First-principles data

| formula | space group | case | theory | remark | result |
|---|---|---|---|---|---|
| SrLaPt2As2 | P-3m1, #164 | - | r2SCAN+SOC | - | average DOS within approximately ±0.2 eV of the Fermi level 0.305 states/eV per atom |
| WSnS4 | Cm, #8 | sheet, 1-layer | rMS-RPBEl | - | average DOS within approximately ±0.2 eV of the Fermi level 0.307 states/eV per atom |
| Mg6AuZn | I4/mmm | - | mBEEF | - | average DOS within approximately ±0.2 eV of the Fermi level 0.338 states/eV per atom |
| (11-20)-oriented Ti4CuAl3 surface | R3m, #160 | thickness t = 5.7 Å | DFT (r2SCAN) | doubtful: the cells may differ in a second way, such as a distortion that only some of them made, so their differences needn't come from the stated change | average DOS within approximately ±0.2 eV of the Fermi level 0.785 states/eV per atom |
| (0001)-oriented CoNi2Cu2 surface | P-3m1, #164 | thickness t = 10.2 Å | hybrid DFT (HSE06) | doubtful: the cells may be in different spin or electronic states, so their differences needn't come from the stated change | average DOS within approximately ±0.2 eV of the Fermi level 0.304 states/eV per atom; spin polarization P close to the Fermi level -24.23 %; highest spin magnetic moment among all atomic sites 1.962 μ_B |
| (11-20)-oriented Ti2CSb surface | R-3m, #166 | thickness t = 8.0 Å | hybrid DFT (HSE06) | - | average DOS within approximately ±0.2 eV of the Fermi level 0.400 states/eV per atom |
| TaNiB | Cmcm | (001) surface, 4.6 Å film | DFT (PBEsol) | doubtful | average DOS within approximately ±0.2 eV of the Fermi level 0.859 states/eV per atom |
| WMnNi2 | I4/mmm, #139 | - | hybrid DFT (HSE06) | - | average DOS within approximately ±0.2 eV of the Fermi level 0.283 states/eV per atom; spin polarization P close to the Fermi level -22.30 %; highest spin magnetic moment among all atomic sites 3.271 μ_B |
| (110)-oriented Hf2NbGa surface | P4/mmm, #123 | thickness t = 9.7 Å | DFT (r2SCAN) | - | average DOS within approximately ±0.2 eV of the Fermi level 1.106 states/eV per atom |
| Sr3YZn4 | P4/mmm | - | DFT (PBEsol) | - | average DOS within approximately ±0.2 eV of the Fermi level 0.695 states/eV per atom; Hill-averaged shear modulus G_H 23.90 GPa; polycrystalline Young's modulus (Hill) 58.59 GPa; elastic tensor component C11 60.67 GPa; elastic tensor component C12 21.40 GPa; elastic tensor component C13 23.71 GPa |
| ScGeTe | - | (100) film, ~10 Å thick, indexed on the ordered crystal's axes, outermost Te replaced by Se | DFT (PBEsol) | doubtful | average DOS within approximately ±0.2 eV of the Fermi level 0.345 states/eV per atom |
| (001)-oriented WGe2 surface | Pnma, #62 | thickness t = 12.8 Å | DFT (PBEsol) | - | average DOS within approximately ±0.2 eV of the Fermi level 0.355 states/eV per atom |